DFT results

[PBEsol+DMFT] Ba3YFe2O9 [P-3m1, No. 164], neutral Ba vacancy (V_Ba) (site 2 of 2), 30-atom simulation cell: largest lasting moment of a d shell in the paramagnet = 2.987 μB, largest instantaneous moment of a d shell = 3.239 μB
[PBEsol+DMFT] CoCu6 [R-3m, No. 166], Ag-on-Cu substitution (Ag_Cu) (site 1 of 3), Ag doping level: 16.7%: largest lasting moment of a d shell in the paramagnet = 1.054 μB, largest instantaneous moment of a d shell = 1.672 μB
[PBEsol+DMFT] Nb2FeZn [Cmmm]: largest lasting moment of a d shell in the paramagnet = 0.601 μB, largest instantaneous moment of a d shell = 1.839 μB, mass enhancement of the quasiparticles = 1.516
[PBEsol+DMFT] V3C [Cmcm, No. 63]: largest lasting moment of a d shell in the paramagnet = 0.108 μB, largest instantaneous moment of a d shell = 1.809 μB
[PBEsol+DMFT] AgCu3Ni2Sn2 [R-3m, No. 166], (11-20) surface, film thickness 4.3 Å: largest lasting moment of a d shell in the paramagnet = 0.141 μB, largest instantaneous moment of a d shell = 0.971 μB, mass enhancement of the quasiparticles = 1.349
[PBEsol+DMFT] NbCo4Pt [F-43m, No. 216]: largest lasting moment of a d shell in the paramagnet = 0.660 μB, largest instantaneous moment of a d shell = 1.749 μB
[PBEsol+DMFT] LaRhNiGa2 [P4/nmm]: largest lasting moment of a d shell in the paramagnet = 0.048 μB, largest instantaneous moment of a d shell = 1.185 μB, mass enhancement of the quasiparticles = 1.106
[PBEsol+DMFT] TiCrN [P4/nmm], (100) surface, 7.3 Å film: largest lasting moment of a d shell in the paramagnet = 1.617 μB, largest instantaneous moment of a d shell = 2.595 μB, mass enhancement of the quasiparticles = 2.054
[PBEsol+DMFT] Fe3Pt5CoNi [Pm, No. 6]: largest lasting moment of a d shell in the paramagnet = 2.763 μB, largest instantaneous moment of a d shell = 2.944 μB
[PBEsol+DMFT] Pd2Ni, slab model of the (001) surface, t_film ≈ 12 Å, surface ∥ parent {110}_cubic: largest lasting moment of a d shell in the paramagnet = 0.815 μB, largest instantaneous moment of a d shell = 1.055 μB, mass enhancement of the quasiparticles = 2.037
[PBEsol+DMFT] Sc3Zr3MnSb2 [P-62m, No. 189], neutral antisite Mn on the Zr sublattice (Mn_Zr), 27-atom simulation cell: largest lasting moment of a d shell in the paramagnet = 3.676 μB, largest instantaneous moment of a d shell = 3.799 μB
[PBEsol+DMFT] MnFe2Al [I4/mmm, No. 139], Au-on-Fe substitution (Au_Fe), 1/16 substitution: largest lasting moment of a d shell in the paramagnet = 2.590 μB, largest instantaneous moment of a d shell = 2.981 μB
[PBEsol+DMFT] ilmenite-type nickel(II) titanate, Cu-on-Ni substitution (Cu_Ni), Cu doping level: 12.5% (remark: not the ground state): largest lasting moment of a d shell in the paramagnet = 1.845 μB, largest instantaneous moment of a d shell = 1.891 μB
[PBEsol+DMFT] FeRhPdZn [F-43m]: largest lasting moment of a d shell in the paramagnet = 2.884 μB, largest instantaneous moment of a d shell = 3.008 μB
[PBEsol+DMFT] PtNi8 [I4/mmm, No. 139]: largest lasting moment of a d shell in the paramagnet = 0.330 μB, largest instantaneous moment of a d shell = 1.046 μB, mass enhancement of the quasiparticles = 2.151
[PBEsol+DMFT] MnFe4Al3 [P4/mmm, No. 123], (110) surface, film thickness 6.0 Å: largest lasting moment of a d shell in the paramagnet = 2.216 μB, largest instantaneous moment of a d shell = 2.824 μB